First-principles data

1. a-SiO2 terminated by OH at an areal density of 4.1 nm⁻², band of the bend of OH bonded to Si (mixed with the motion of the slab's own bonds; the higher in wavenumber of 2 such; one mode per cell) at the reacting site before the step O-H* + SiPh(OMe)3 → O-SiPh(OMe)2* + MeOH, 1.5 nm² per periodic cell: r2SCAN+rVV10 (remark: not checked against measurements; one small patch, and a learned potential made the glass; less sure, as it couples to atoms that were held) integrated IR absorption intensity per cell, polarised along the surface normal 79 km/mol